Q: What does LAK + Boltzmann transport with a constant mean free path give for NaSi6 [Cmcm, No. 63] (r2SCAN structure, axes a < b < c) (remark: not checked against measurements)?
A: The transverse orbital magnetoresistance Δρ/ρ at Bλ = 100 T nm (averaged over three axes) is 0.86 %, the transverse orbital magnetoresistance Δρ/ρ at Bλ = 1000 T nm (averaged over three axes) is 38 %, the orbital LMR at B × MFP = 100 T nm (mean of three axes) is 0.47 % and the orbital LMR at B × MFP = 1000 T nm (mean of three axes) is 20 %.

Q: What does RPBE//rev-vdW-DF2 give for the reaction MoO2Cl2* → MoO2Cl* + Cl* on Si-terminated tetragonal MoSi2(112) precovered with 7.3 O per nm² (1.24 nm² cell) (remark: the surface itself rearranges; an adsorbed state may be short-lived; it may split as it lands; the layer has a lower arrangement that the search missed; may include a further rebuilding of the surface)?
A: The activation energy (Ea) relative to the adsorbed reactant state is 0.15 eV.

Task: estimate the HSE06 result for P on Ge's site next to a vacancy of Si in zinc-blende SiGe [F-43m] (an ordered alloy, charge 0, spin 1/2, about Cs symmetry).
Answer: total germanium spin population 0.70 electrons, total phosphorus spin population 0.01 electrons and total silicon spin population 0.29 electrons

Q: What does PBEsol with a finer k-mesh on r2SCAN+rVV10 geometries give for an orthorhombic (Pca2_1) Hf0.5Zr0.5O2(001) ferroelectric capacitor with W(110) electrodes at zero bias (8 cation planes thick, ordered alloy, bcc W strained to fit the film, abrupt single-domain model, polarization counted from cubic fluorite, with 1/2 O added for each outermost cation at its top interface, polarized toward the top interface) (remark: the same calculation in HSE06 missed its lab check)?
A: The n-type Schottky barrier with polarisation pointing away from the interface is 1.32 eV, the electron SBH at the interface on the head side of the polarization vector is 1.20 eV, the EF − EV at the interface that the polarisation points away from is 2.72 eV and the hole barrier height for polarization directed toward the interface is 2.85 eV.

Task: estimate the harmonic transition-state theory on rev-vdW-DF2 result for the reaction Si2H6* → 2 SiH3* on Ni-terminated δ-Ni2Si(100) (axes b < a < c) (remark: this method missed its lab check on barriers; an earlier saddle may be higher; it probably has a faster way to split).
Answer: decadic logarithm of the forward rate coefficient in s⁻¹ at 200 °C 4.6, decadic logarithm of the forward rate coefficient in s⁻¹ at 300 °C 6.2, decadic logarithm of the forward rate coefficient in s⁻¹ at 400 °C 7.4, 300 °C reverse rate constant per site at unit coverages, log10(k/s⁻¹) -0.5 and log10 γ at 300 °C, γ = reaction probability per gas-surface collision 0.0

Q: What does r2SCAN+rVV10//rev-vdW-DF2 give for the surface reaction NHN_ads → N2_ads + H_ads on single-crystal Ru(10-11) (remark: not checked against measurements)?
A: The reaction energy at infinite separation of the adsorbed species is -0.37 eV.

Task: estimate the HISS result for Al_In with added H near the a-Al2O3/a-In3GaZn2O8 interface (0.1 Å into the amorphous Al2O3 from interface 1) (remark: one site in one model; includes a wider rearrangement of the stack; its depth differs with its charge; the same calculation in HSE06 missed its lab check).
Answer: thermodynamic transition level ε(+3/+1) relative to the valence band maximum of amorphous In3GaZn2O8 1.23 eV

Task: estimate the rev-vdW-DF2 result for the band of the N-H stretch of hydrogen-bonded NH bonded to two Si (the higher in wavenumber of 2 such; one mode per cell) at the reacting site after the step N-H* + SiMe3Cl → N-SiMe2Cl* + CH4 on β-Si3N4(0001) covered with NH2 (6.0 nm⁻²) and NH (6.0 nm⁻²) (1.5 nm² cell) (remark: the product may have lower forms).
Answer: mean bond length ⟨r⟩ of the stretching bonds 1.037 Å

Q: What does transition-state theory on r2SCAN+rVV10 give for the reaction Ca-O + H2O → Ca-OH + H-O of one molecule with one Ca-O bond in CaMgSi2O6 (amorphous) (at one 2.24 Å bond picked for a low transition state, with the attacked Ca bonded to 5 O, and the leaving O to 1 Si, 1 Mg and 1 Ca at angles of 99° and 107° to the bond) (remark: not checked against measurements; a learned potential made the glass; other bonds change too; may be several orders of magnitude too high; the search is unsure in glasses with a metal; the attacked bond doesn't fully break; no tunnelling or back reaction)?
A: The decadic logarithm of the rate coefficient in s⁻¹ for a molecule in the site neighbouring the bond at 25 °C is 9.2 and the log₁₀ of the pseudo-first-order rate constant per bond in s⁻¹, in equilibrium with gas at 1 bar and 25 °C is 9.2.

Task: estimate the LAK with a full core hole on r2SCAN geometries result for the mean spectrum of 8 random O atoms in InGaZnO4 in a low-density amorphous state at 5.53 g/cm³ (defect-free, quenched sample 3, 1 eV broadening, energy scale calibrated to ZnO's measured peak) (remark: such values missed their lab check; a learned potential made the glass).
Answer: onset energy of the oxygen K-edge NEXAFS spectrum at the 0.25 Mb level 531.95 eV, center of mass of the O K-edge XAS spectrum between 528 and 548 eV 538.48 eV, O K-edge NEXAFS peak position (1st of 2) 534.6 eV and O K-edge absorption peak energy (2nd of 2 peaks) 538.6 eV

Task: estimate the optB88-vdW//rev-vdW-DF2 result for NO adlayer on the Hf/N-terminated HfN(100) surface (1.03 nm² cell) (remark: not checked against measurements).
Answer: average chemisorption or physisorption energy per adsorbate at 1.0 per nm², negative if bound -3.13 eV, average chemisorption or physisorption energy per adsorbate at 1.9 per nm², negative if bound -3.13 eV, average chemisorption or physisorption energy per adsorbate at 2.9 per nm², negative if bound -3.13 eV, average chemisorption or physisorption energy per adsorbate at 3.9 per nm², negative if bound -3.04 eV and average chemisorption or physisorption energy per adsorbate at 4.9 per nm², negative if bound -2.88 eV

Task: estimate the rev-vdW-DF2 result for VBr3 [R-3] (remark: not checked against measurements; open d shells are described poorly without a U).
Answer: heat of formation at 298 K from solid vanadium and Br2 gas at 1 bar, with harmonic phonons -1.113 eV atom⁻¹